compound	space group	case	functional	remark	result
InGaAl2P4	I-42m	(100) surface, 5.6 Å film	r2SCAN	-	IP 5.51 eV
SmCoIn5	No. 123	neutral V_Co, 28-atom cell, chemical potentials of the pure elements	SevenNet-l3i5 (machine-learned potential)	not the ground state	energy of formation 0.49 eV
ScZn2	P-62m	-	HSE06	-	density of states within about 0.4 eV of the Fermi energy 0.381 states/eV per atom
CaCu6Al6	No. 12	neutral Al_Cu (site 1 of 2), 26-atom cell, chemical potentials of the pure elements	PET-OMat-S (machine-learned potential)	-	energy of formation -0.03 eV